When boron-site magnesium (Mg_{B}) in h-boron nitride (at the measured lattice, charge 0, spin 1/2, about C1 symmetry, nucleus: N with 3 B at 1.44 to 1.45 Å, 2.4 Å from the atom with the most spin, mean of 2 alike) is calculated with HSE06, the principal ¹⁴N hyperfine value (smallest in size) is 6.32 MHz, the principal ¹⁴N hyperfine value (middle in size) is 6.47 MHz, the principal ¹⁴N hyperfine value (largest in size) is 13.9 MHz and the core-polarization part of the isotropic ¹⁴N hyperfine coupling is -2.24 MHz.